Simulation summary

A Si dangling bond (backed by two Si and one Ge, a model of the Pb1 centre) near the interface of Si₀.₇₅Ge₀.₂₅(001)/SiO₂ interface with Si₀.₇₅Ge₀.₂₅ pseudomorphically strained to Si (distance from interface 1 into the Si₀.₇₅Ge₀.₂₅: 1.0 Å) was studied in HSE (remark: one site in one model; one charge is only metastable; this method failed its lab check on Si and SiC), where its vertical transition level relative to the valence band maximum of Si₀.₇₅Ge₀.₂₅, q = +1 → 0 equals 0.24 eV, its relaxation energy after the vertical transition from charge +1 to 0 equals 0.36 eV and its total mass-weighted displacement, +1/0 equals 3.2 amu^½ Å.
interstitial H near the interface of HfO2/SiO2 on Si0.75Ge0.25(001) strained to Si (0.6 Å into the amorphous SiO2 from interface 4, the lower (001) face of Si0.75Ge0.25 against SiO2, bonded to 2 Si at charge +1, bonded to 1 Si at charge -1) was studied in HSE (remark: one site in one model; a lower state of another sort isn't counted; its depth differs with its charge; this method missed its lab check; includes rebonding), where its vertical transition level relative to the valence band maximum of Si₀.₇₅Ge₀.₂₅, q = 0 → -1 equals 0.94 eV, its relaxation energy after the vertical transition from charge 0 to -1 equals 0.15 eV and its total mass-weighted displacement, 0/-1 equals 6.0 amu^½ Å.